compound & case & method & remark & result \\
\hline
amorphous mixed oxide of indium, gallium and zinc in the atomic proportions 1:3:2 & O atom (bonded to 1 In, 1 Ga and 2 Zn; 3.08 Å from the defect) at interstitial H (charge -1; as a hydroxyl; nearest metals Zn at 2.3 Å, Ga at 2.4 Å, Ga at 2.4 Å, In at 2.8 Å and In at 3.2 Å) & LAK on r²SCAN geometries & such values missed their lab check; a learned potential made the glass; metals trap two of the electrons, and in HSE06 such forms are almost never as stable as charge +1; includes a lasting rearrangement of the glass & quadrupole coupling C_Q of ¹⁷O 3.03 MHz \\
amorphous mixed oxide of indium, gallium and zinc in the atomic proportions 2:1:2 & O atom (bonded to 2 In, 1 Ga and 1 Zn; 2.90 Å from the defect) (the higher in coupling of 2 such) at an O vacancy holding one H (charge +1; as H on metal; the missing O was bonded to 2 In and 2 Zn; nearest metals Zn at 1.8 Å, Zn at 1.9 Å, In at 2.2 Å, In at 2.6 Å and Ga at 3.4 Å) & HSE06 on r²SCAN geometries & such values missed their lab check; a learned potential made the glass & quadrupole coupling C_Q of ¹⁷O -1.85 MHz \\
amorphous In-Zn oxide (In:Zn = 1:2) & O atom (bonded to 4 Zn; 2.91 Å from the defect) at interstitial H (charge +1; as a hydroxyl; nearest metals Zn at 2.5 Å, Zn at 2.6 Å, In at 2.6 Å, In at 2.6 Å and Zn at 2.8 Å) & LAK on r²SCAN geometries & such values missed their lab check; a learned potential made the glass & quadrupole coupling C_Q of ¹⁷O -0.98 MHz \\
amorphous mixed oxide of indium, gallium and zinc in the atomic proportions 4:2:3 & O atom (bonded to 2 In and 1 Ga at 1.93 to 2.16 Å), defect-free, quenched sample 6 & LAK on r²SCAN geometries & such values missed their lab check; a learned potential made the glass & quadrupole coupling C_Q of ¹⁷O 3.96 MHz \\
amorphous InGaZnO4 & O atom (bonded to 1 Ga and 2 Zn at 1.82 to 1.93 Å), defect-free, quenched sample 1 & LAK on r²SCAN geometries & such values missed their lab check; a learned potential made the glass & quadrupole coupling C_Q of ¹⁷O 4.52 MHz \\
amorphous In-Ga-Zn oxide (In:Ga:Zn = 1:2:1) & O atom (bonded to 2 In and 1 Ga; 2.92 Å from the defect) at an O vacancy holding one H (charge +1; as H on metal; the missing O was bonded to 3 In and 1 Ga; nearest metals In at 1.9 Å, In at 2.5 Å, In at 2.6 Å, Ga at 2.7 Å and Zn at 3.0 Å) & HSE06 on r²SCAN geometries & such values missed their lab check; a learned potential made the glass; includes a lasting rearrangement of the glass & quadrupole coupling C_Q of ¹⁷O 4.52 MHz \\
amorphous Ga-Zn oxide (Ga:Zn = 1:2) & O atom (bonded to 3 Ga and 1 Zn; to 3 Ga without the defect; 2.80 Å from the defect) at interstitial H (charge -1; as H on metal; nearest metals Ga at 1.6 Å, Zn at 1.8 Å, Zn at 2.8 Å, Ga at 2.9 Å and Ga at 2.9 Å) & r2SCAN meta-GGA & such values missed their lab check; a learned potential made the glass; usually not the lowest form at this charge & quadrupole coupling C_Q of ¹⁷O 2.75 MHz; field-gradient asymmetry η 0.76 \\
amorphous In2O3 & O atom (bonded to 3 In at 2.09 to 2.15 Å) (the higher in coupling of 2 such), defect-free, quenched sample 2 & r²SCAN with semicore states & such values missed their lab check; a learned potential made the glass & quadrupole coupling C_Q of ¹⁷O 4.55 MHz \\
amorphous oxide of In and Zn in the atomic ratio 1:1 & O atom (bonded to 2 In and 2 Zn; 3.74 Å from the defect) at interstitial H (charge -1; as a hydroxyl; nearest metals In at 2.6 Å, In at 2.7 Å, In at 2.7 Å, Zn at 2.9 Å and Zn at 3.1 Å) & HSE06 on r²SCAN geometries & such values missed their lab check; a learned potential made the glass; metals trap two of the electrons, and in HSE06 such forms are almost never as stable as charge +1; includes a lasting rearrangement of the glass & quadrupole coupling C_Q of ¹⁷O 2.34 MHz \\
amorphous Ga2O3 & O atom (bonded to 3 Ga; 2.95 Å from the defect) at interstitial H (charge -1; as H on metal; nearest metals Ga at 1.5 Å, Ga at 3.0 Å, Ga at 3.1 Å, Ga at 3.1 Å and Ga at 3.2 Å) & r2SCAN meta-GGA & such values missed their lab check; a learned potential made the glass; usually not the lowest form at this charge & quadrupole coupling C_Q of ¹⁷O 4.78 MHz; field-gradient asymmetry η 0.20 \\
amorphous oxide of Ga and Zn in the atomic ratio 2:1 & O atom (bonded to 3 Ga at 1.83 to 1.93 Å), defect-free, quenched sample 2 & LAK on r²SCAN geometries & such values missed their lab check; a learned potential made the glass & quadrupole coupling C_Q of ¹⁷O 3.38 MHz \\
amorphous oxide of Ga and Zn in the atomic ratio 1:1 & O atom (bonded to 2 Ga and 1 Zn; 3.84 Å from the defect) at an O vacancy holding two H (charge 0; as two H on metals; the missing O was bonded to 2 Ga and 1 Zn; nearest metals Ga at 1.8 Å, Zn at 1.9 Å, Ga at 2.2 Å, Zn at 3.2 Å and Ga at 3.2 Å) & r2SCAN meta-GGA & such values missed their lab check; a learned potential made the glass; the sign means little, as η is near 1 & quadrupole coupling C_Q of ¹⁷O -3.42 MHz; field-gradient asymmetry η 0.90 \\
amorphous mixed oxide of indium, gallium and zinc in the atomic proportions 2:1:1 & O atom (bonded to 3 In and 1 Zn; 3.95 Å from the defect) at an O vacancy holding one H (charge +1; as H on metal; the missing O was bonded to 2 In and 1 Ga; nearest metals In at 2.1 Å, In at 2.4 Å, Zn at 2.6 Å, Ga at 2.7 Å and Zn at 3.1 Å) & r2SCAN meta-GGA & such values missed their lab check; a learned potential made the glass & quadrupole coupling C_Q of ¹⁷O -2.50 MHz; field-gradient asymmetry η 0.52 \\
amorphous mixed oxide of indium, gallium and zinc in the atomic proportions 5:1:3 & O atom (bonded to 1 In, 1 Ga and 2 Zn; 2.61 Å from the defect) at an O vacancy holding two H (charge 0; as two H on metals; the missing O was bonded to 3 In and 1 Ga; nearest metals Ga at 1.9 Å, In at 2.3 Å, In at 2.3 Å, In at 2.4 Å and In at 3.5 Å) & r2SCAN meta-GGA & such values missed their lab check; a learned potential made the glass & quadrupole coupling C_Q of ¹⁷O 3.30 MHz; field-gradient asymmetry η 0.68 \\
amorphous oxide of In and Zn in the atomic ratio 1:3 & O atom (bonded to 1 In and 4 Zn; 2.91 Å from the defect) at an O vacancy holding two H (charge +2; as one H on metal and a hydroxyl; the missing O was bonded to 1 In and 3 Zn; nearest metals Zn at 2.0 Å, Zn at 2.3 Å, Zn at 2.4 Å, In at 2.4 Å and Zn at 3.2 Å) & HSE06 on r²SCAN geometries & such values missed their lab check; a learned potential made the glass & quadrupole coupling C_Q of ¹⁷O 1.68 MHz \\
amorphous In-Ga-Zn oxide (In:Ga:Zn = 3:1:2) & O atom (bonded to 3 In; to 2 In and 1 Zn without the defect; 2.57 Å from the defect) at interstitial H (charge -1; as H on metal; nearest metals Zn at 1.6 Å, In at 2.1 Å, Zn at 2.6 Å, Zn at 2.7 Å and Zn at 3.1 Å) & r2SCAN meta-GGA & such values missed their lab check; a learned potential made the glass; usually not the lowest form at this charge & quadrupole coupling C_Q of ¹⁷O 5.08 MHz; field-gradient asymmetry η 0.40 \\
amorphous mixed oxide of indium, gallium and zinc in the atomic proportions 1:1:2 & O atom (neighbours Zn at 1.90 Å (which has 4 O), Zn at 1.91 Å (4 O), Zn at 1.97 Å (4 O); 3.0 Å from the defect) at an O vacancy holding one H (charge -1; as H on metal; the missing O was bonded to 2 Ga and 1 Zn; nearest metals Ga at 1.6 Å, Zn at 2.0 Å, In at 3.0 Å, Zn at 3.2 Å and Zn at 3.4 Å) & HSE06 on r²SCAN geometries & such values missed their lab check; a learned potential made the glass; it may ionize in a larger cell; metals trap two of the electrons, and in HSE06 such forms are almost never as stable as charge +1; includes a lasting rearrangement of the glass & quadrupole coupling C_Q of ¹⁷O 4.76 MHz; field-gradient asymmetry η 0.38 \\
amorphous In-Ga-Zn oxide (In:Ga:Zn = 2:1:3) & O atom (bonded to 2 In and 2 Zn at 1.94 to 2.28 Å), defect-free, quenched sample 1 & LAK on r²SCAN geometries & such values missed their lab check; a learned potential made the glass & quadrupole coupling C_Q of ¹⁷O 1.43 MHz \\
amorphous oxide of In and Zn in the atomic ratio 1:5 & O atom (bonded to 4 Zn; 3.05 Å from the defect) at interstitial H (charge -1; as H on metal; nearest metals Zn at 1.6 Å, Zn at 1.7 Å, Zn at 2.4 Å, Zn at 2.6 Å and Zn at 3.1 Å) & HSE06 on r²SCAN geometries & such values missed their lab check; a learned potential made the glass; usually not the lowest form at this charge; the sign means little, as η is near 1 & quadrupole coupling C_Q of ¹⁷O -2.08 MHz \\
amorphous mixed oxide of indium, gallium and zinc in the atomic proportions 10:1:1 & O atom (bonded to 3 In and 1 Zn at 2.12 to 2.32 Å), defect-free, quenched sample 1 & LAK on r²SCAN geometries & such values missed their lab check; a learned potential made the glass; the sign means little, as η is near 1 & quadrupole coupling C_Q of ¹⁷O 2.12 MHz \\
amorphous mixed oxide of indium, gallium and zinc in the atomic proportions 2:3:1 & O atom (bonded to 1 In and 2 Ga; 3.91 Å from the defect) at an O vacancy (charge +2; the missing O was bonded to 1 In and 2 Ga; nearest metals Ga at 2.2 Å, In at 2.3 Å, Ga at 2.4 Å, Ga at 3.4 Å and Zn at 3.5 Å) & HSE06 on r²SCAN geometries & such values missed their lab check; a learned potential made the glass & quadrupole coupling C_Q of ¹⁷O 3.56 MHz \\
amorphous mixed oxide of indium, gallium and zinc in the atomic proportions 2:2:1 & O atom (bonded to 2 In and 1 Ga at 1.92 to 2.10 Å), defect-free, quenched sample 3 & HSE06 on r²SCAN geometries & such values missed their lab check; a learned potential made the glass & quadrupole coupling C_Q of ¹⁷O 4.81 MHz \\
amorphous In-Ga-Zn oxide (In:Ga:Zn = 1:3:6) & O atom (bonded to 1 In, 1 Ga and 1 Zn; 2.72 Å from the defect) at an O vacancy holding two H (charge 0; as two H on metals; the missing O was bonded to 1 In, 1 Ga and 1 Zn; nearest metals Ga at 2.2 Å, Zn at 2.2 Å, In at 2.3 Å, Zn at 3.3 Å and Zn at 3.5 Å) & HSE06 on r²SCAN geometries & such values missed their lab check; a learned potential made the glass & quadrupole coupling C_Q of ¹⁷O 4.22 MHz \\
amorphous oxide of Ga and Zn in the atomic ratio 5:1 & O atom (bonded to 3 Ga; 2.60 Å from the defect) at an O vacancy holding one H (charge +1; as H on metal; the missing O was bonded to 2 Ga and 1 Zn; nearest metals Ga at 1.9 Å, Ga at 2.0 Å, Ga at 3.2 Å, Ga at 3.3 Å and Zn at 3.5 Å) & HSE06 on r²SCAN geometries & such values missed their lab check; a learned potential made the glass & quadrupole coupling C_Q of ¹⁷O 6.03 MHz \\